Calculated properties

PET-OMat-S (machine-learned potential) run on LaPdCd (space group P31m, No. 157), neutral Cd-on-La antisite, vs. pure elements, 27 atoms/cell finished: defect formation energy = 1.44 eV
MS2 run on Cd2SnGeAs4 (space group C2, No. 5) finished: calculated band gap = 0.00 eV
GGA-PBEsol run on Ir5RhPt2Al8 (space group Fmmm, No. 69) finished: energy of formation = -0.94 eV per atom
LDA run on Mg14CuAl (space group P-6m2), neutral Mg vacancy (next to 12 Mg), 48-atom cell, from the pure elements (remark: doubtful: it includes the strain energy of another functional's geometry) finished: defect formation energy = 0.75 eV
BEEF-vdW run on V2MoAu (space group P4/nmm, No. 129), (100) surface, 9.2 Å thick film finished: calculated band gap = 0.00 eV
GGA-PBEsol run on ZrS2, sheet finished: electron affinity = 5.34 eV
PET-OMAD-S (machine-learned potential) run on Ru5AuGa6 (space group Immm, No. 71), (001) surface, 12.7 Å thick film finished: surface energy = 1.77 J/m²
HSE run on PtNi8 (space group I4/mmm, No. 139), (100) surface, 3.7 Å thick film (remark: doubtful: it includes the strain energy of another functional's geometry) finished: surface energy = 1.49 J/m²